Crystal, System, Theory, Remark, Surface stress along the 5.21 Å cell edge (tensile positive) [N/m], Surface stress σs perpendicular to the 5.21 Å cell vector (negative if compressive) [N/m], Absolute in-plane shear surface stress parallel to the 5.21 Å cell edge [N/m]
freestanding (100)-oriented monoclinic Hf0.5Zr0.5O2 (P21/c) thin film with a thickness of 6 cation layers, "Hf and Zr in alternate planes, with 2 HCl taken up on each face per 27 Å² cell", r²SCAN+rVV10, not checked against measurements, -2.76, 0.70, 0.01